{"formula": "Cu4In3AlO8 (copper indium aluminum oxide)", "sg": "P2/m", "xc": "GGA-PBEsol", "electron effective mass [m_e]": 0.50}